Calculated properties

formula, case, theory, remark, result
non-crystalline Al2O3 with 7.2 surface OH groups per square nanometer, "MoO2Cl2 adsorbed on a full inhibitor layer of hexafluoroacetylacetone (enol) (bound by Hhfac + OH* → C5HO2F6* + H2O; 2.7 per nm²), 1.11 nm² surface unit cell", r2SCAN+rVV10, one patch of a glass that a learned potential made; the slab has a lower form, minimum Mo(molecule)–F(inhibitor) distance 3.21 Å; height of the precursor's Mo relative to the undisturbed layer's topmost non-H atom 0.3 Å; Bader net charge of the adsorbate 0.02 e
low-cristobalite SiO2 (101) facet terminated by single silanols at 4.9/nm², "C atom (in C3H9O3Si; bonded to 3 H and O) of the adsorbed product of the step O-SiMe3* + O3 → O-SiMe2(OOOMe)* (earlier: SiMe3(NMe2) binds at O-H and loses NMe2 as HNMe2), areal coverage of 0.61 per square nanometer", r2SCAN on r2SCAN+rVV10 geometries, the product may have lower forms, ground-state partial charge on C from Bader analysis 0.42 e; Bader charge of C with the core hole (hole charge included) -0.61 e; gain in QTAIM electron population of the adsorbate due to the core hole (exaggerates the charge transfer) 0.06
Σ17 (530)[001] symmetric tilt grain boundary in bcc Mo, -, r2SCAN + Landauer transport, this method missed its lab check, area-specific resistance 0.866 fΩ m²; average reflection probability R 50.9 %; Landauer conductance divided by cross-sectional area 0.5883 ×10¹⁵ S/m²
bare W(110), "reaction Hf(NMe2)4 → C8H23HfN4* + H* (by C-H scission; Hf(NMe2)4 = tetrakis(dimethylamido)hafnium) at a full inhibitor layer of methanesulfonic acid (bound by MeSO3H → CH3SO3* + ½ H2; 6.1 per nm²), less one molecule per cell,, 1.48 nm² cell, gas at 10 Pa", transition-state theory on r2SCAN+rVV10, "not checked against measurements; a lower path may exist; a product has no bond to the surface, and might desorb; an unconfirmed saddle; assumes that the H is carried off; its electronic state is in doubt; the inhibitors move aside, over an unknown barrier; with estimated vibrations", "log10 of the site-normalized net reaction rate in s⁻¹ at 150 °C, with competing channels neglected -15.8; log10 of the site-normalized net reaction rate in s⁻¹ at 250 °C, with competing channels neglected -14.1; log10 of the site-normalized net reaction rate in s⁻¹ at 350 °C, with competing channels neglected -12.9"